When O6RuSnSr2 (space group I4/m) is calculated with GGA-PBEsol, the average DOS within approximately ±0.2 eV of the Fermi level is 0.456 states/eV per atom, the spin polarization near the Fermi level is -99.43 % and the maximum local spin moment is 1.393 μ_B.

When Se (space group Pmma) is calculated with vdW-DF2, the average DOS within approximately ±0.2 eV of the Fermi level is 0.655 states/eV per atom.

When ZrTi3NbN5 (space group I4mm) (+1.2% biaxial strain in the (001) plane) is calculated with r²SCAN, the average DOS within approximately ±0.2 eV of the Fermi level is 0.398 states/eV per atom, the strain energy per atom is 5.886 meV atom⁻¹ and the ⟨σ_∥⟩ (tension positive) is 7.558 GPa.

We ran GGA-PBE on Mg4PdZn (space group C2/m) (+1% strain applied along the [010] axis) and found that its average DOS within approximately ±0.2 eV of the Fermi level is 0.278 states/eV per atom.

We ran revPBE on BiRuO3 (space group Pm-3m) and found that its average DOS within approximately ±0.2 eV of the Fermi level is 0.706 states/eV per atom, its spin polarization near the Fermi level is -47.58 % and its maximum local spin moment is 0.590 μ_B.

When Ge2LaRu2 (space group I4/mmm) (lattice parameters set to LaMn2Ge2 values) is calculated with GGA-PBEsol, the average DOS within approximately ±0.2 eV of the Fermi level is 0.671 states/eV per atom.

We ran LDA (VWN) on HfN3VZr (space group Imm2) (+2% isotropic strain within the (001) plane) and found that its average DOS within approximately ±0.2 eV of the Fermi level is 0.554 states/eV per atom, its spin polarization near the Fermi level is 20.68 % and its maximum local spin moment is 0.862 μ_B.

We ran PBEsol+D3(BJ) on SrCu2Sb2 (space group P-3m1) and found that its average DOS within approximately ±0.2 eV of the Fermi level is 0.510 states/eV per atom.